Within HSE06 on r2SCAN+rVV10 geometries, polar orthorhombic (Pca21) ZrO2 with Gd on 6.25% of the cation sites and compensating vacancies on 1.56% of the O sites (clamped to the polar phase's (111) plane at +1% biaxial strain, in its own lowest orientation, one quasi-random Zr30Gd2O63 cell) (remark: not checked against measurements; 4f levels left out) is found to have a highest occupied level relative to that of the polar Pca2_1 film, aligned at the anions of 0.00 eV and a CBO with respect to the polar Pca21 film, aligned at the anions of 0.00 eV.
Within r2SCAN, Mo self-diffusion along the Σ5 (210)[001] symmetric tilt grain boundary in bcc Mo (remark: this method missed its lab check; may depend on the cell's width) is found to have a vacancy migration barrier along [001] (Mo vacancy) of 0.16 eV, a vacancy migration barrier along [1-20] (Mo vacancy) of 1.65 eV, a molybdenum self-interstitial migration barrier, [001] direction of 0.29 eV and a molybdenum self-interstitial migration barrier, [1-20] direction of 1.30 eV.
gaseous Ru(CH3C(CH2)CHC(CH2)CH2)(EtCp) was studied in ωB97X-D3(BJ), where its dipole moment equals 1.29 D.
Within r2SCAN on HSE06 geometries, a F interstitial defect next to a substitutional Sn atom in diamond cubic Si (space group No. 227) (charge 0, spin 1/2, about Cs symmetry, nucleus: Si with 4 Si at 2.33 to 2.36 Å, 5.42 Å from the atom with the most spin, mean of 2 alike) (remark: this charge is never the stable one; probably depends on the cell's size; the isotropic part lacks core polarization) is found to have a ²⁹Si a_iso of -36.8 MHz and a ²⁹Si dipolar hyperfine coupling T (A∥ = a_iso + 2T) of -1.73 MHz.